Simulation summary

r2SCAN meta-GGA gives Pt₂La₅ (space group C2/c) a shortest distance between two atoms of 2.945 Å.
HSE06+BSE predicts that VNbLu₂O₈ (space group I4̄m2) has a reflectance at 589 nm of 12.65 % and a refractive index at 589 nm of 2.104.